First-principles data

Crystal	Symmetry	System	Theory	Remark	Result	measured
ordered Sn₀.₁₂₅Ge₀.₁₂₅Si₀.₇₅	#25	+4.5% shear, axes [010] and [001]	LDA (VWN)	doubtful: the gap is so narrow that the bands may be crossed or inverted	computed band gap 0.14 eV	-
NbTiSi	#139	-	DFT-HSE06	-	formation energy -0.70 eV/atom	-
AcCuTeO₆	#149	-	DFT-r2SCAN	-	lowest optical phonon at the zone centre (negative if imaginary) 99.79 cm⁻¹	-
SrGeF6	Fm-3m	-	DFT-PBEsol	-	formation energy -3.07 eV/atom	-
Na₄PdPtH₄	#65	-	PET-MAD-S 1.6 (machine-learned potential)	-	bulk modulus 30 GPa	-
SrNi₂Cd	#166	-	TM	-	density of states within about 0.2 eV of the Fermi level 0.574 states/eV per atom	-
Ga₇NAs₆	#146	-	DFT-PBEsol	-	volume 20.6 Å³/atom	-
Sr₃Ti₂GeO₉	#164	-	DFT-PBEsol	without LO-TO splitting	highest zone-center phonon 816 cm-1	-
SrMgAl₄	#191	-1% [11-20] uniaxial strain	SCAN	doubtful: the k-mesh, or the interpolation on it, may be too coarse	energy relative to the unstrained cell -0.189 meV/atom; uniaxial stress, positive in tension -0.220 GPa	-
Li₄AgI₅	#160	-	PET-OMat-S (machine-learned potential)	-	lowest optical phonon at the zone centre (negative if imaginary) 14.80 cm⁻¹	-
Bi2OS2	P4/nmm	+3% biaxial strain in the (110) plane	rVV10	-	energy relative to the unstrained cell 16.38 meV/atom; mean in-plane stress, positive in tension 3.545 GPa	-
SrMgCu₂Si₂	#164	-	DFT-HSE06	-	elastic constant C33 106.5 GPa; elastic constant C44 39.61 GPa; Poisson's ratio (Hill average) 0.217; longitudinal speed of sound in a polycrystal 5.571 km/s; transverse speed of sound in a polycrystal 3.350 km/s; elastic Debye temperature 417.2 K	-
Nb4Ni	C2/m	-	DFT-r2SCAN	-	density of states within about 0.2 eV of the Fermi level 0.919 states/eV per atom	-
SrZnGa	#44	-	DFT-PBEsol	-	longitudinal speed of sound in a polycrystal 3.989 km/s; transverse speed of sound in a polycrystal 2.372 km/s; elastic Debye temperature 276.2 K	-
SrReF₆	#148	-	SevenNet-0+D3(BJ) (machine-learned potential)	doubtful: it relaxed to a cell whose proportions differ from the given one's by over 8%	bulk modulus 12 GPa	-
CaSc₂Au₃	#123	-	DFT-PBEsol	without LO-TO splitting	highest zone-center phonon 231 cm-1	-
CsIF₂	#194	-	PET-MAD-S 1.6 (machine-learned potential)	-	volume 33.2 Å³/atom	-
SrMgAgSn2	I-4m2	+1.5% uniaxial strain along [001]	r2SCAN+D3(BJ)+SOC	-	volume 26.1 Å³/atom	-
Li2BaSnO4	I-42m	-	DFT-PBEsol	-	electron effective mass 0.44 m_e	-
HfW₂N₃	#155	-	PET-MAD-S 1.6 (machine-learned potential)	-	elastic constant C44 172.7 GPa; Poisson's ratio (Hill average) 0.242; longitudinal speed of sound in a polycrystal 6.024 km/s; transverse speed of sound in a polycrystal 3.513 km/s; elastic Debye temperature 528.0 K	-
SnSc₄Te₇	#164	-	rVV10	-	computed band gap 0.28 eV	-
Ti₃MoRu₄	#123	-	HISS	-	density of states within about 0.2 eV of the Fermi level 0.302 states/eV per atom	-
tungsten trioxide (WO₃)	#113	(001) in-plane biaxial strain of +1.5%	DFT-HSE06	-	computed band gap 3.03 eV	unstrained WO3 (monoclinic, P21/c): band gap 2.8 eV
Ca2SbAu	I4/mmm	-	DFT-PBEsol	-	volume 25.2 Å³/atom	-